Crystal  System  Method  Remark  Result
threefold-coordinated Si with two C and one N neighbours and an unpaired dangling bond, near the nitrided SiO₂/4H-SiC(112̄0) interface  0.6 Å into the 4H-SiC from interface 1, total charge 0, reaction: Si• + HF → Si-F + H  LC-ωPBE  one path at one site in one model; not checked against measurements  forward barrier 0.80 eV
Si_2O≡Si dangling bond near the Si(001)/SiO₂ interface  1.2 Å into the Si from interface 1, total charge 0, reaction: Si• + NH3 → Si-NH2 + H  HSE06  one path at one site in one model; the released atom ends up bonded, not free; an end point may not be fully relaxed; more than one step, with one saddle converged; not checked against measurements  forward barrier 0.39 eV
SiO₂ on fully strained Si₀.₇₅Ge₀.₂₅(001) (a∥ = a_Si)  Si dangling bond (backed by two Si and one Ge, a centre of the Pb family) near the interface, 0.9 Å into the Si0.75Ge0.25 from interface 1, total charge 0, reaction: Si• + H2O → Si-OH + H  r2SCAN+rVV10  one path at one site in one model; the released atom ends up bonded, not free; not checked against measurements  forward barrier 1.00 eV
V_O near the a-SiO₂/a-InGaZnO₄ interface  0.1 Å into the amorphous SiO2 from interface 2, total charge +2, reaction: H in the O vacancy + H on a nearby anion → the vacancy + H2  r2SCAN  one path at one site in one model; a doubtful saddle; no saddle lies above both ends; not checked against measurements  forward barrier 1.86 eV; reverse barrier 0.00 eV